Crystal, Space group, Case, Method, Remark, Result
Ga2VO4, Imma, -, PBEsol+DMFT, -, maximum dynamically screened moment of a d shell in the paramagnetic state 2.898 μ_B; highest instantaneous on-site magnetic moment of the d electrons 2.983 μ_B
MnHgC4N4S4, P1, "neutral N vacancy, 28-atom cell", PBEsol+DMFT, -, maximum dynamically screened moment of a d shell in the paramagnetic state 4.708 μ_B; highest instantaneous on-site magnetic moment of the d electrons 4.740 μ_B
(100)-oriented Co5Fe2Si surface, Pbam, 4.8 Å film, PBEsol+DMFT, -, maximum dynamically screened moment of a d shell in the paramagnetic state 2.735 μ_B; highest instantaneous on-site magnetic moment of the d electrons 2.892 μ_B
vanadium(IV) selenide, -, isolated sheet, PBEsol+DMFT, -, maximum dynamically screened moment of a d shell in the paramagnetic state 0.583 μ_B; highest instantaneous on-site magnetic moment of the d electrons 1.856 μ_B
Al2Co3Ir2Ti, P-4m2, -, PBEsol+DMFT, -, maximum dynamically screened moment of a d shell in the paramagnetic state 1.776 μ_B; highest instantaneous on-site magnetic moment of the d electrons 1.957 μ_B
CoTeS2, R-3m, "substitutional P on the S site, 12.5% P", PBEsol+DMFT, -, maximum dynamically screened moment of a d shell in the paramagnetic state 0.093 μ_B; highest instantaneous on-site magnetic moment of the d electrons 1.302 μ_B
PdPt3Co4, P4/mmm, "substitutional Ir on the Pt site (site 1 of 2), 16.7% Ir", PBEsol+DMFT, -, maximum dynamically screened moment of a d shell in the paramagnetic state 1.558 μ_B; highest instantaneous on-site magnetic moment of the d electrons 1.883 μ_B
Zn4AuPt3, P4/mmm, "substitutional Ni on the Pt site (site 2 of 2), 1 in 12", PBEsol+DMFT, -, maximum dynamically screened moment of a d shell in the paramagnetic state 0.062 μ_B; highest instantaneous on-site magnetic moment of the d electrons 0.913 μ_B
ordered Sr0.5Ca0.5RuPb2O6, P-1, -, PBEsol+DMFT, -, maximum dynamically screened moment of a d shell in the paramagnetic state 1.431 μ_B; highest instantaneous on-site magnetic moment of the d electrons 2.098 μ_B
CoPt4Ni3, C2/m, "neutral Ni vacancy (next to 2 Co, 4 Ni and 6 Pt), 24-atom cell", PBEsol+DMFT, -, maximum dynamically screened moment of a d shell in the paramagnetic state 1.824 μ_B; highest instantaneous on-site magnetic moment of the d electrons 1.983 μ_B
2H-zinc monoselenide, -, "substitutional Cr on the Zn site, 1 in 18", PBEsol+DMFT, -, maximum dynamically screened moment of a d shell in the paramagnetic state 3.916 μ_B; highest instantaneous on-site magnetic moment of the d electrons 3.981 μ_B
(110)-oriented Al3Co2Ti surface, P4/mmm, 4.0 Å film, PBEsol+DMFT, -, maximum dynamically screened moment of a d shell in the paramagnetic state 0.581 μ_B; highest instantaneous on-site magnetic moment of the d electrons 1.730 μ_B; m*/m_band 1.881
(110)-oriented Co2Fe3 surface, P4/mmm, 5.9 Å film, PBEsol+DMFT, -, maximum dynamically screened moment of a d shell in the paramagnetic state 2.629 μ_B; highest instantaneous on-site magnetic moment of the d electrons 2.812 μ_B
FeCaO2Cl, C2/m, -, PBEsol+DMFT, -, maximum dynamically screened moment of a d shell in the paramagnetic state 4.704 μ_B; highest instantaneous on-site magnetic moment of the d electrons 4.731 μ_B
CoRuMg2Sb2, C2/c, "substitutional Fe on the Co site, 1 in 4", PBEsol+DMFT, -, maximum dynamically screened moment of a d shell in the paramagnetic state 1.932 μ_B; highest instantaneous on-site magnetic moment of the d electrons 2.355 μ_B
Co3AuN, Pm-3m, "neutral Co vacancy, 35-atom cell", PBEsol+DMFT, -, maximum dynamically screened moment of a d shell in the paramagnetic state 1.040 μ_B; highest instantaneous on-site magnetic moment of the d electrons 1.671 μ_B
Mn3Si, Fm-3m, "Cu substituting for Mn (next to 8 Mn), 1 in 24", PBEsol+DMFT, -, maximum dynamically screened moment of a d shell in the paramagnetic state 2.927 μ_B; highest instantaneous on-site magnetic moment of the d electrons 3.232 μ_B
(11-20)-oriented Ir3Mn surface, P-6m2, 4.0 Å film, PBEsol+DMFT, -, maximum dynamically screened moment of a d shell in the paramagnetic state 2.431 μ_B; highest instantaneous on-site magnetic moment of the d electrons 2.950 μ_B
(11-20)-oriented Mo3CrC2N2 surface, P3m1, 4.2 Å film, PBEsol+DMFT, -, maximum dynamically screened moment of a d shell in the paramagnetic state 0.591 μ_B; highest instantaneous on-site magnetic moment of the d electrons 2.025 μ_B; m*/m_band 1.288
D019 Fe3Sn, P63/mmc, -, PBEsol+DMFT, -, maximum dynamically screened moment of a d shell in the paramagnetic state 1.881 μ_B; highest instantaneous on-site magnetic moment of the d electrons 2.379 μ_B
(100)-oriented NiAg2Sr2O2Se2 surface, I4/mmm, 7.9 Å film, PBEsol+DMFT, -, maximum dynamically screened moment of a d shell in the paramagnetic state 1.624 μ_B; highest instantaneous on-site magnetic moment of the d electrons 1.721 μ_B
MoWCrPdN, Pmmm, -, PBEsol+DMFT, -, maximum dynamically screened moment of a d shell in the paramagnetic state 0.863 μ_B; highest instantaneous on-site magnetic moment of the d electrons 2.209 μ_B; m*/m_band 1.474
Al2Fe, Fddd, "substitutional Mn on the Fe site, 1 in 16", PBEsol+DMFT, -, maximum dynamically screened moment of a d shell in the paramagnetic state 0.659 μ_B; highest instantaneous on-site magnetic moment of the d electrons 2.039 μ_B
CuNi2, C2/c, -, PBEsol+DMFT, -, maximum dynamically screened moment of a d shell in the paramagnetic state 0.299 μ_B; highest instantaneous on-site magnetic moment of the d electrons 1.014 μ_B; m*/m_band 2.226
VNa3O3S, R3c, -, PBEsol+DMFT, -, maximum dynamically screened moment of a d shell in the paramagnetic state 0.045 μ_B; highest instantaneous on-site magnetic moment of the d electrons 1.524 μ_B
AgInSe2, R-3m, "Co substituting for Ag, 1 in 7", PBEsol+DMFT, -, maximum dynamically screened moment of a d shell in the paramagnetic state 1.104 μ_B; highest instantaneous on-site magnetic moment of the d electrons 1.550 μ_B
RuTi3, Fm-3m, -, PBEsol+DMFT, -, maximum dynamically screened moment of a d shell in the paramagnetic state 0.706 μ_B; highest instantaneous on-site magnetic moment of the d electrons 1.777 μ_B
SnMn4O8, C2/m, "neutral vacancy on the O sublattice (site 1 of 3), 26-atom cell", PBEsol+DMFT, not the ground state, maximum dynamically screened moment of a d shell in the paramagnetic state 4.055 μ_B; highest instantaneous on-site magnetic moment of the d electrons 4.146 μ_B
C15 NbCo2, Fd-3m, "Ca substituting for Nb, 1 in 8", PBEsol+DMFT, -, maximum dynamically screened moment of a d shell in the paramagnetic state 0.266 μ_B; highest instantaneous on-site magnetic moment of the d electrons 1.768 μ_B
TaNbCo5Ni, P4/mmm, -, PBEsol+DMFT, -, maximum dynamically screened moment of a d shell in the paramagnetic state 0.229 μ_B; highest instantaneous on-site magnetic moment of the d electrons 1.727 μ_B
Ag3CrSe4, P-43m, -, PBEsol+DMFT, -, maximum dynamically screened moment of a d shell in the paramagnetic state 1.725 μ_B; highest instantaneous on-site magnetic moment of the d electrons 2.491 μ_B
(110)-oriented Ru4CrTi3 surface, P4/mmm, 4.3 Å film, PBEsol+DMFT, -, maximum dynamically screened moment of a d shell in the paramagnetic state 3.308 μ_B; highest instantaneous on-site magnetic moment of the d electrons 3.627 μ_B